Simulation summary

Calculations on isopropoxodimethylaluminium adsorbed on a full inhibitor layer of aniline (bound by aniline → C6H6N* + ½ H2; 2.7 per nm²), less one molecule per cell, on clean (110) surface of tungsten (1.48 nm² cell) with r2SCAN+rVV10 (remark: not checked against measurements) yield an energy of molecular adsorption, with negative values meaning bound of -2.18 eV.
With HSE06-D3(BJ)//r2SCAN+rVV10, we obtain for tetrakis(dimethylamido)hafnium adsorbed on a full inhibitor layer of isopropanol (bound by iPrOH + OH* → C3H7O* + H2O; 5.0 per nm²) on amorphous HfO$_2$ film surface with an areal OH density of 6.7/nm² (1.19 nm² cell) (remark: not checked against measurements; one patch of a glass that a learned potential made) an energy of molecular adsorption, with negative values meaning bound of -0.77 eV.
Calculations on Mo(CO)6 adsorbed on a full inhibitor layer of CF3COOH (bound by CF3COOH → C2O2F3* + ½ H2; 5.6 per nm²), less one molecule per cell, on clean TiN(100) (1.78 nm² cell) with r2SCAN+rVV10 (remark: not checked against measurements) yield an energy of molecular adsorption, with negative values meaning bound of -0.75 eV.
With r2SCAN+rVV10, we obtain for bis(ethylcyclopentadienyl)ruthenium adsorbed on a full inhibitor layer of butylsilane (bound by SiH3(nBu) → SiC4H10* + H2; 6.3 per nm²) on clean (0001) surface of ruthenium (1.57 nm² cell) (remark: not checked against measurements; the reference layer relaxed to a lower form) an energy of molecular adsorption, with negative values meaning bound of -0.69 eV.
Calculations on HfCl4 adsorbed on a full inhibitor layer of phenylphosphonic acid (bound by PhPO3H2 + OH* → PC6H6O3* + H2O; 3.4 per nm²) on amorphous SiO$_2$ film surface with an areal OH density of 4.1/nm² (1.45 nm² cell) with rev-vdW-DF2//r2SCAN+rVV10 (remark: not checked against measurements; includes a rearrangement of the surface; one patch of a glass that a learned potential made; the slab has a lower form) yield an energy of molecular adsorption, with negative values meaning bound of -1.15 eV.
Calculations on RuO4 adsorbed on a full inhibitor layer of butyl(dimethylamino)dimethylsilane (bound by SiMe2(nBu)(NMe2) → SiC8H20N* + ½ H2; 1.3 per nm²), less one molecule per cell, on clean (111) surface of copper (1.48 nm² cell) with r2SCAN+rVV10 (remark: not checked against measurements; a better pose may have been missed) yield an energy of molecular adsorption, with negative values meaning bound of -3.87 eV.